Computed values

Crystal & Symmetry & Functional & Result \\
\hline
MgPd2Ag2 & C2/m & r2SCAN & magnitude of C$_Q$(Pd) 45.7 MHz; frequency of the uppermost Pd NQR line 12.2 MHz; V$_{zz}$(Ag) -1.24 ×10²¹ V/m²; EFG asymmetry (Ag) 0.32 \\
orthorhombic ScMn$_2$Si$_2$ & Pbcm, No. 57 & r2SCAN & V$_{zz}$(Sc) 1.69 ×10²¹ V/m²; EFG asymmetry (Sc) 0.62; magnitude of C$_Q$(Sc) 8.99 MHz; frequency of the uppermost Sc NQR line 1.85 MHz \\
orthorhombic YCu$_5$Ga$_2$ & Immm, No. 71 & r2SCAN & ρλ product along the least favorable axis 12.5 ×10⁻¹⁶ Ω m² \\
Cs2HgZn2Se4 & C2/m & r2SCAN+rVV10 & selenium 4p occupation number per atom 5.2; centroid of the occupied Se 4p PDOS (E$_{VBM}$ = 0) -2.36 eV \\